Within PBEsol+D3(BJ), KRb3Al4As4O2 [P1] (remark: doubtful) is found to have a hole effective mass (harmonic mean over directions) of 0.414 m_e.
YH2Cl [P6/mmm] was studied in SCAN (remark: doubtful), where its hole effective mass (harmonic mean over directions) equals 0.123 m_e.
Within PBEsol+D3(BJ), BeZnTe2 [Pmc21] is found to have a hole effective mass (harmonic mean over directions) of 0.324 m_e.
LaBS3 [P21/m] was studied in DFT (PBEsol), where its hole effective mass (harmonic mean over directions) equals 0.531 m_e, its shear modulus (VRH average) equals 17.15 GPa, its Young's modulus (Voigt–Reuss–Hill average) equals 45.85 GPa, its polycrystalline Poisson's ratio ν (Hill average) equals 0.337 and its speed of sound (longitudinal, polycrystalline) equals 4.226 km/s.
Within r2SCAN+rVV10, Al3GaTe10 [Cm] (remark: doubtful) is found to have a hole effective mass (harmonic mean over directions) of 0.489 m_e.
Within DFT (PBEsol), Ba6Mg6As5PH6 [P31m] is found to have a hole effective mass (harmonic mean over directions) of 0.454 m_e and a BaMgAsH–BaMgPH mixing energy (P3m1 endmembers as reference) of 0.442 meV per atom.
Within r2SCAN+D3(BJ), a 2D sheet of Bi2STeI2 [Pm] (2 layers) is found to have a hole effective mass (harmonic mean over directions) of 0.812 m_e.
Within r2SCAN+D3(BJ), a 2D sheet of Ge3AsP2 [C2/m] (2 layers) is found to have a hole effective mass (harmonic mean over directions) of 1.175 m_e.
FrK2As [Fm-3m] was studied in DFT (PBEsol) (remark: doubtful), where its hole effective mass (harmonic mean over directions) equals 0.242 m_e.
Within MS2, SnGeSSe [P21/m] is found to have a hole effective mass (harmonic mean over directions) of 0.323 m_e.
Within r2SCAN+SOC, SrAg2Te2 [P-3m1] is found to have a hole effective mass (harmonic mean over directions) of 0.224 m_e.
Na2AlScSe4 [P2/m] was studied in r2SCAN meta-GGA, where its hole effective mass (harmonic mean over directions) equals 0.408 m_e.
GeI2 [P63mc] was studied in r2SCAN+rVV10, where its hole effective mass (harmonic mean over directions) equals 1.374 m_e.
Within TASK, Cu2SnCl6 [R3] (remark: doubtful) is found to have a hole effective mass (harmonic mean over directions) of 4.201 m_e.
A 2D sheet of CoFCl [P21/m] (2 layers) was studied in HSE06 hybrid DFT (remark: doubtful), where its hole effective mass (harmonic mean over directions) equals 2.822 m_e.
Within DFT (PBEsol), Cd4Zn4Te3S5 [Cm] is found to have a hole effective mass (harmonic mean over directions) of 0.318 m_e and a CdZnTe2–CdZnS2 mixing energy (P3m1 endmembers as reference) of 30.64 meV per atom.
KLiPdCl6 [P312] was studied in rSCAN, where its hole effective mass (harmonic mean over directions) equals 4.408 m_e.
Within r2SCAN meta-GGA, SrMg5Se2S4 [C2] is found to have a hole effective mass (harmonic mean over directions) of 0.542 m_e and a SrMg5Se6–SrMg5S6 mixing energy (C2/m endmembers as reference) of 11.09 meV per atom.
Within r2SCAN meta-GGA, In3Al2P2As3 [Imm2] is found to have a hole effective mass (harmonic mean over directions) of 0.205 m_e.
A 2D sheet of MnC2O6 [R-3] (1 layer) was studied in r2SCAN+rVV10, where its hole effective mass (harmonic mean over directions) equals 1.455 m_e and its highest spin moment of any atom equals 2.697 Bohr magnetons.
Within DFT (PBEsol), Sr3CaAu2P2 [Cm] (remark: doubtful: it relaxed to a cell whose proportions differ from the given one's by over 8%) is found to have a hole effective mass (harmonic mean over directions) of 1.502 m_e, a shear modulus (VRH average) of 16.30 GPa, a Young's modulus (Voigt–Reuss–Hill average) of 42.39 GPa, a highest Γ-point phonon frequency of the simulation cell of 263.6 cm^-1, a Sr2AuP–Ca2AuP mixing energy (R3m endmembers as reference) of 6.312 meV per atom and a polycrystalline Poisson's ratio ν (Hill average) of 0.301.
Bi2Sb4Se4Te5 [Cm] was studied in r2SCAN+D3(BJ) (remark: doubtful: the gap is so narrow that the bands may be inverted), where its hole effective mass (harmonic mean over directions) equals 0.239 m_e.
Cs6GaBAs4 [C2] was studied in PBEsol+D3(BJ) (remark: doubtful), where its hole effective mass (harmonic mean over directions) equals 1.231 m_e.
Within r2SCAN+rVV10, Sb6S4Se2Te3 [Cm] (remark: doubtful) is found to have a hole effective mass (harmonic mean over directions) of 0.336 m_e.
Ca4H2F2Br3Cl [Fmm2] was studied in r2SCAN+D3(BJ), where its hole effective mass (harmonic mean over directions) equals 1.423 m_e, its shear modulus (VRH average) equals 21.81 GPa, its Young's modulus (Voigt–Reuss–Hill average) equals 52.99 GPa, its Ca2HFBr2–Ca2HFCl2 mixing energy (P-4m2 endmembers as reference) equals 5.765 meV per atom and its polycrystalline Poisson's ratio ν (Hill average) equals 0.215.
Cs3IrH6 [Fm-3m] was studied in DFT-LDA (remark: doubtful), where its hole effective mass (harmonic mean over directions) equals 8.419 m_e.
Zn4TeSSe2 [Pm] was studied in DFT (PBEsol), where its hole effective mass (harmonic mean over directions) equals 0.246 m_e, its shear modulus (VRH average) equals 27.64 GPa, its Young's modulus (Voigt–Reuss–Hill average) equals 72.24 GPa, its highest Γ-point phonon frequency of the simulation cell equals 292.3 cm^-1, its Zn2SSe–Zn2TeSe mixing energy (Pmc21 endmembers as reference) equals 24.62 meV per atom and its polycrystalline Poisson's ratio ν (Hill average) equals 0.307.
A 2D sheet of ZrPtSSe3 [Cm] (1 layer) was studied in r2SCAN+D3(BJ) (remark: doubtful), where its hole effective mass (harmonic mean over directions) equals 0.361 m_e.
Within r2SCAN meta-GGA, CsKMnCl4Br2 [I-4m2] (remark: doubtful) is found to have a hole effective mass (harmonic mean over directions) of 1.292 m_e.
Within r2SCAN meta-GGA, Rb2Li4Ac2Bi3Sb [Cm] is found to have a hole effective mass (harmonic mean over directions) of 0.255 m_e, a shear modulus (VRH average) of 19.04 GPa, a Young's modulus (Voigt–Reuss–Hill average) of 45.02 GPa, a RbLi2AcBi2–RbLi2AcSb2 mixing energy (P-3m1 endmembers as reference) of 0.659 meV per atom, a polycrystalline Poisson's ratio ν (Hill average) of 0.182 and a speed of sound (longitudinal, polycrystalline) of 2.906 km/s.
La4SeS3O4 [Cm] was studied in vdW-DF2 (remark: doubtful), where its hole effective mass (harmonic mean over directions) equals 0.683 m_e.
A sheet of BiSb5SeTe8 [Cm] (2 layers) was studied in DFT-LDA, where its hole effective mass (harmonic mean over directions) equals 0.351 m_e.